Calculated properties

[DFT (PBEsol)] AuSbAsCl in R3m: unit-cell parameter a = 3.805 Å, unit cell dimension c = 22.58 Å, volumetric mass density = 7.553 g/cm³, mean NN distance = 2.728 Å
[DFT (PBEsol)] FePt₃ in P4/mmm, tetragonal, biaxial ε∥ = +1.5%, (001) plane: unit-cell parameter a = 3.931 Å, unit cell dimension c = 3.759 Å, volumetric mass density = 18.33 g/cm³, mean NN distance = 2.719 Å, shortest bond length from Pt to its first coordination sphere = 2.719 Å, longest center-to-vertex distance in the Pt coordination polyhedron = 2.780 Å; vs lab value: unstrained FePt3 (isoferroplatinum, Pm-3m): density = 18.42 g/cm³ (calculated from X-ray cell)
[DFT (PBE)] Nd2Co19Si3 in C2/m: unit-cell parameter a = 11.55 Å, b-axis lattice constant = 9.761 Å, unit cell dimension c = 6.304 Å, ∠(a, c) of the conventional cell = 122.7 degrees
[DFT (PBEsol)] As₃Ga₅N₂ in C2, monoclinic, biaxial ε∥ = -1%, (100) plane: unit-cell parameter a = 11.38 Å, b-axis lattice constant = 5.128 Å, unit cell dimension c = 8.043 Å, volumetric mass density = 5.849 g/cm³, mean NN distance = 2.110 Å, shortest bond length from N to its first coordination sphere = 1.967 Å